Simulation summary

MACE-MPA-0 (machine-learned potential) predicts that Np-site Ti (TiNp) in NaCl-type neptunium mononitride (1 of 16 replaced) has a substitution energy of -0.6 eV.
r²SCAN gives I-site S (SI) in monoclinic H6AlO4I (C2/c) (1 of 4 replaced) a substitution energy of 2.5 eV.
HSE predicts that C-site N (NC) in rhombohedral Ti6GaC (R-3) (1 of 4 replaced) (remark: doubtful: it includes the strain energy of another functional's geometry) has a substitution energy of -2.0 eV.
r2SCAN+rVV10 gives Ge substituting for As in Cd3AsI3 (Pm) (1 in 4) (remark: doubtful: it includes the strain energy of another functional's geometry) a substitution energy of 1.8 eV.